{"compound": "single-atom B adsorbate on the Mo(110) facet", "method": "r²SCAN+rVV10//rev-vdW-DF2", "remark": "the same calculation in rev-vdW-DF2 missed its lab check", "ΔE_form (ref. BH₃(g) and H₂(g)) [eV]": -1.07}
{"compound": "SiF2N(CH3)2 adsorbed on Si-terminated PtSi(011) (axes b < a < c)", "method": "rev-vdW-DF2", "remark": "this method missed its lab check", "E_form relative to CH₄, NH₃, SiH₄, HF and H₂ gases [eV]": -2.76}
{"compound": "ZrBr2 adsorbed on Si-terminated ZrSi2(021) (axes c < a < b)", "method": "r²SCAN+rVV10//rev-vdW-DF2", "remark": "the same calculation in rev-vdW-DF2 missed its lab check", "E_form (ref. Zr(s), HBr(g), H₂(g)) [eV]": -4.95}
{"compound": "near-interface oxygen vacancy in a-Al₂O₃/a-InGaZn₄O₇", "system": "layer: amorphous Al₂O₃, distance from interface 2: 5.1 Å, bonded atoms: 3 Al, Fermi level: VBM of a-InGaZn₄O₇, reference: O₂ molecules", "method": "DFT (r2SCAN)", "remark": "one site in one model; not checked against measurements", "E_f (q = +1) [eV]": 3.48, "E_f (q = 0) [eV]": 6.13}
{"compound": "Ir(C2H4)F5 adsorbed on Al/Ir-terminated IrAl(110)", "method": "RPBE//rev-vdW-DF2", "remark": "the same calculation in rev-vdW-DF2 missed its lab check; some starts fell apart, so it may be short-lived", "formation energy (reference phases: Ir(s), CH₄(g), HF(g), H₂(g)) [eV]": 4.18}
{"compound": "oxygen interstitial defect in a-In-Zn-O, In/Zn = 1/2", "system": "at a site where it rests at charge 0 as a peroxide ion, with O bonded to Zn at 1.97 Å, Zn at 2.08 Å, and O bonded to In at 2.13 Å, In at 2.23 Å, Zn at 2.42 Å, Fermi level at the conduction band minimum, against ½O2", "method": "DD-PBE0", "remark": "a learned potential made the glass; not checked against measurements, and a related check on crystals missed; a single hole may be bound too weakly; one site in one model", "E_f (q = -1) [eV]": 0.64}
{"compound": "O interstitial in amorphous In-Ga-Zn-O (In:Ga:Zn = 2:3:1)", "system": "at a site where it rests at charge 0 as a peroxide ion, with O bonded to Ga at 1.91 Å, In at 2.13 Å, and O bonded to Zn at 2.05 Å, In at 2.25 Å, In at 2.62 Å, Fermi level at the conduction band minimum, against ½O2", "method": "DFT (r2SCAN)", "remark": "a learned potential made the glass; not checked against measurements, and a related check on crystals missed; one site in one model", "E_f (q = 0) [eV]": 0.86, "E_f (q = -2) [eV]": -1.01}
{"compound": "CH2OH adsorbed on Pt(111)", "method": "RPBE//rev-vdW-DF2", "remark": "the same calculation in rev-vdW-DF2 missed its lab check", "ΔE_f (vs. CH₄(g), H₂O(g), H₂(g)) [eV]": 1.50}